With HSE, we obtain for the (010) Au4Ag3 surface (Immm) (slab thickness = 10.2 Å) an electronic DOS in a window of about ±0.2 eV centered on the Fermi energy of 0.242 states/eV per atom.
Calculations on a thin (0001)-oriented layer of Co2Se3 (approx. thickness 10 Å, Cr instead of the outermost Co) with PBEsol+SOC (remark: doubtful: the cells may differ in a second way, such as a distortion that only some of them made, so their differences needn't come from the stated change) yield an electronic DOS in a window of about ±0.2 eV centered on the Fermi energy of 0.574 states/eV per atom.
Calculations on the (110) CaAuIn2 surface (Cmcm) (slab thickness = 8.4 Å) with v2-sregTM yield an electronic DOS in a window of about ±0.2 eV centered on the Fermi energy of 0.450 states/eV per atom.
With HSE, we obtain for the (001) Zr3NbN3 surface (Cmcm) (slab thickness = 9.2 Å) an electronic DOS in a window of about ±0.2 eV centered on the Fermi energy of 0.419 states/eV per atom.
Calculations on the (100) ZrMoSi surface (Pnma) (slab thickness = 13.9 Å) with mBEEF yield an electronic DOS in a window of about ±0.2 eV centered on the Fermi energy of 0.554 states/eV per atom.
Calculations on the (110) Ru2Ir3Zn surface (P4/mmm) (slab thickness = 11.5 Å) with GGA-PBEsol yield an electronic DOS in a window of about ±0.2 eV centered on the Fermi energy of 0.976 states/eV per atom.
Calculations on a thin (10-10)-oriented layer of Ca2Pd4InSn (approx. thickness 8 Å, Eu instead of the outermost Ca) with HSE yield an electronic DOS in a window of about ±0.2 eV centered on the Fermi energy of 0.407 states/eV per atom, a spin polarization ratio near the Fermi energy of -3.08 % and a largest on-site spin moment of 6.977 Bohr magnetons.
Calculations on the (11-20) surface of CoNi3Cu2 (P3m1) (6.2 Å film) with GGA-PBEsol yield an electronic DOS in a window of about ±0.2 eV centered on the Fermi energy of 1.070 states/eV per atom, a spin polarization ratio near the Fermi energy of -67.47 % and a largest on-site spin moment of 1.926 Bohr magnetons.
Calculations on the (001) surface of Pd6NiAl2 (Fmmm) (12.0 Å film) with HSE yield an electronic DOS in a window of about ±0.2 eV centered on the Fermi energy of 0.325 states/eV per atom.
With vdW-DF3-opt1, we obtain for the (11-20) La3N2S surface (P-3m1) (slab thickness = 5.7 Å) an electronic DOS in a window of about ±0.2 eV centered on the Fermi energy of 0.553 states/eV per atom.
With GGA-PBEsol, we obtain for the (110) CsCl-type TmAu surface (Pm-3m) (slab thickness = 7.5 Å) an electronic DOS in a window of about ±0.2 eV centered on the Fermi energy of 4.804 states/eV per atom, a spin polarization ratio near the Fermi energy of -86.79 % and a largest on-site spin moment of 1.323 Bohr magnetons.
With GAM, we obtain for the (001) Au3GaSn surface (P21/m) (slab thickness = 8.6 Å) an electronic DOS in a window of about ±0.2 eV centered on the Fermi energy of 0.416 states/eV per atom.
With r²SCAN, we obtain for a thin (10-10)-oriented layer of Sr2Zn6Ga3 (thickness: approx. 13 Å, indexing: ordered cell, substitution: Tl for outermost Ga) an electronic DOS in a window of about ±0.2 eV centered on the Fermi energy of 0.331 states/eV per atom.
With HLE17, we obtain for PtAuBi2 (R-3m) an electronic DOS in a window of about ±0.2 eV centered on the Fermi energy of 0.441 states/eV per atom and an average Fermi velocity of 8.915 10⁵ m/s.
Calculations on TaNbC2 (R3m) with r²SCAN yield an electronic DOS in a window of about ±0.2 eV centered on the Fermi energy of 0.085 states/eV per atom.
With GGA-PBEsol, we obtain for the (100) LaNiAgSi2 surface (P4/nmm) (slab thickness = 8.3 Å) an electronic DOS in a window of about ±0.2 eV centered on the Fermi energy of 0.631 states/eV per atom.
Calculations on the (110) Mg4IrCu surface (P4/mmm) (slab thickness = 9.1 Å) with r²SCAN-L yield an electronic DOS in a window of about ±0.2 eV centered on the Fermi energy of 0.481 states/eV per atom.
With r²SCAN, we obtain for the (110) surface of MnP-type WP (Pnma) (8.4 Å film) an electronic DOS in a window of about ±0.2 eV centered on the Fermi energy of 0.537 states/eV per atom.
With r²SCAN+SOC, we obtain for the (100) CaHfIr surface (P4/nmm) (slab thickness = 11.2 Å) an electronic DOS in a window of about ±0.2 eV centered on the Fermi energy of 0.902 states/eV per atom.
Calculations on the (110) L10 CoNi surface (P4/mmm) (slab thickness = 6.9 Å) with LDA yield an electronic DOS in a window of about ±0.2 eV centered on the Fermi energy of 1.357 states/eV per atom, a spin polarization ratio near the Fermi energy of -80.42 % and a largest on-site spin moment of 1.791 Bohr magnetons.
With r²SCAN, we obtain for the (110) MoRu2Si surface (P4/mmm) (slab thickness = 4.0 Å) an electronic DOS in a window of about ±0.2 eV centered on the Fermi energy of 1.052 states/eV per atom.
Calculations on the (110) HfPt2 surface (I4/mmm) (slab thickness = 12.1 Å) with HSE yield an electronic DOS in a window of about ±0.2 eV centered on the Fermi energy of 0.249 states/eV per atom.
Calculations on the (110) MnRh2Al surface (Fm-3m) (slab thickness = 4.2 Å) with GGA-PBEsol yield an electronic DOS in a window of about ±0.2 eV centered on the Fermi energy of 0.960 states/eV per atom and a largest on-site spin moment of 3.695 Bohr magnetons.
With r²SCAN+SOC, we obtain for the (110) RhPtPd2Ga2 surface (Pmc21) (slab thickness = 3.6 Å) an electronic DOS in a window of about ±0.2 eV centered on the Fermi energy of 0.766 states/eV per atom.